Calculations on an O vacancy with added H and F near the a-Al2O3/a-SiO2 interface (at a depth of 1.2 Å in amorphous Al2O3 from interface 1) with hybrid DFT (HSE06) (remark: one site in one model; shallow levels aren't counted; includes a wider rearrangement of the stack) yield a stable charge with the Fermi level at the VBM of amorphous Al2O3 of 2 e and a stable charge with the Fermi level at the CBM of amorphous Al2O3 of 0.00 e.